DFT results

| Crystal | Space group | Case | Functional | Remark | Result |
|---|---|---|---|---|---|
| SrO<sub>4</sub> | C2/c | applied [100]–[010] shear of +1.2% | MACE-MPA-0 (machine-learned potential) | doubtful: it relaxed to a cell whose proportions differ from the given one's by over 8% | energy relative to the unstrained structure 0.059 meV atom⁻¹; τ<sub>shear</sub> 0.115 GPa |
| half-Heusler NiYSb | - | -0.8% biaxial strain parallel to (001) | SCAN | - | energy relative to the unstrained structure 2.196 meV atom⁻¹; average in-plane normal stress (+ tensile, − compressive) -2.000 GPa |
| Hg<sub>5</sub>Se<sub>4</sub>Te | R3m | +3% biaxial strain in (0001), no Poisson relaxation | SOGGA11 | - | energy relative to the unstrained structure 12.12 meV atom⁻¹; average in-plane normal stress (+ tensile, − compressive) 1.925 GPa |
| Ag<sub>4</sub>TiMg | Cmmm | ε_[100] = +0.75%, uniaxial | EAM (force field) | - | energy relative to the unstrained structure 0.201 meV atom⁻¹; uniaxial normal stress (compression negative) 0.482 GPa |
| columbite-type SnO<sub>2</sub> | - | ε_[001] = -2.4%, uniaxial | SevenNet-l3i5 (machine-learned potential) | - | energy relative to the unstrained structure 4.613 meV atom⁻¹; uniaxial normal stress (compression negative) -4.930 GPa |
| Sb<sub>2</sub>Se<sub>2</sub>Te | R3m | applied [11-20]–[1-100] shear of +0.75% | PBEsol+D3(BJ) | - | energy relative to the unstrained structure 0.178 meV atom⁻¹; τ<sub>shear</sub> 0.279 GPa |
| MoW<sub>4</sub>Nb<sub>3</sub> | P4/mmm | ε_[110] = -2%, uniaxial | PET-OMat-S (machine-learned potential) | - | energy relative to the unstrained structure 4.280 meV atom⁻¹; uniaxial normal stress (compression negative) -4.103 GPa |
| pyrite-type ZnO<sub>2</sub> | - | ε_[110] = +3%, uniaxial | PET-OMat-S+D3(BJ) (machine-learned potential) | - | energy relative to the unstrained structure 4.033 meV atom⁻¹; uniaxial normal stress (compression negative) 4.373 GPa |